First-principles data

formula; space group; system; theory; remark; result
Tl2WBr6; I4/m; (101) surface, 17.6 Å film; BEEF-vdW; doubtful: it includes the strain energy of another functional's geometry; surface energy per unit area 0.12 J/m²
Nb4TaAlMo2; P4/mmm; -; r²SCAN; -; N(E) within ~0.4 eV of E_F 0.745 states/eV per atom
tetragonal ZrOS; P4/nmm; -; DD-RSH-CAM; -; "calculated width of the largest electronic gap close to E_F 1.702 eV; calculated energy separation between the highest filled and lowest empty states 1.702 eV"
KLiPdCl6; P312; F_Cl, 1 in 36; r²SCAN; doubtful: the cell isn't fully relaxed; substitution energy E_sub -1.51 eV
Ca3Ag2Ge4; C2/m; Ga_Ge (3-fold site), 1 in 12; HSE06; -; N(E) within ~0.4 eV of E_F 0.306 states/eV per atom
ordered CoIn0.2Al0.8; P4/mmm; (110) slab, 4.0 Å film; HSE06; -; "N(E) within ~0.2 eV of E_F 0.258 states/eV per atom; spin polarisation in the vicinity of the Fermi level -16.28 %; maximum site-projected spin moment 1.776 μ_B"
BaRuZnP; P4/nmm; (100) slab, 7.9 Å film; BEEF-vdW; doubtful: it includes the strain energy of another functional's geometry; surface energy per unit area 0.85 J/m²
Ag2HgSnS2Te2; Fmm2; -; r2SCAN+rVV10; -; calculated energy separation between the highest filled and lowest empty states 0.000 eV
MgLa2Zn4In3; C222; Ge_In (4-fold site), 1 in 9; r²SCAN; -; N(E) within ~0.4 eV of E_F 0.343 states/eV per atom
Co3Pd2CuSe8; R3m; Bi_Pd (4-fold site), 1 in 4; SOGGA; doubtful: it includes the strain energy of another functional's geometry; substitution energy E_sub 1.68 eV
Zr2CuGe4; Cmcm; Al_Ge (site 2 of 4), 12.5% Al; r²SCAN; -; N(E) within ~0.4 eV of E_F 0.324 states/eV per atom
Y3Ir; Pnma; (010) slab, 13.8 Å film; r2SCAN+SOC; -; N(E) within ~0.2 eV of E_F 1.114 states/eV per atom
Ti2Sn3S6Se4; P3m1; As_Se (site 1 of 4), 1 in 12; MS0; doubtful: it includes the strain energy of another functional's geometry; substitution energy E_sub 1.63 eV
ordered HfAs0.5P0.5; P6_3/mmc; (11-20) slab, 7.4 Å film; PBEsol; -; calculated energy band gap 0.00 eV
Ti2NbGe6; -; (001) film, about 14 Å thick ({0001} on the underlying hexagonal axes); HISS; -; N(E) within ~0.2 eV of E_F 0.470 states/eV per atom
In2Ga4P3As3; P-4m2; neutral P_i, 24-atom cell, from the pure elements; mBEEF; doubtful: it includes the strain energy of another functional's geometry; E_form 3.20 eV
SrCaSn; F-43m; (110) surface, 10.9 Å film; SCAN; doubtful: it includes the strain energy of another functional's geometry; surface energy per unit area 0.62 J/m²
CsVSe3; C222_1; (110) slab, 19.4 Å film; HISS; -; calculated energy band gap 0.00 eV
CuAlF6; R-3; (11-20) slab, 4.8 Å film; LDA+U; doubtful: it includes the strain energy of another functional's geometry; surface energy per unit area 1.04 J/m²
Sc2Zn2Al; P4/mbm; (100) slab, 13.4 Å film; AM05; -; workfunction 2.60 eV
Ti2GaN MAX phase; -; (10-10) slab, 10.3 Å film; r²SCAN; -; "mean NN distance 2.213 Å; distance between the top and bottom atomic planes of the slab 9.332 Å; smallest interatomic separation 2.007 Å"
CoCu; P4/nmm; (100) slab, 7.1 Å film; PBEsol; -; calculated energy band gap 0.00 eV
Al4B3As7; Imm2; Sn_B (site 2 of 2), 1 in 6; optB88-vdW; -; "calculated width of the largest electronic gap close to E_F 0.739 eV; calculated energy separation between the highest filled and lowest empty states 0.000 eV"
Ba2MgAg3Sn4; C222; Al_Sn (site 1 of 3), 1 in 12; PBEsol; -; substitution energy E_sub 0.38 eV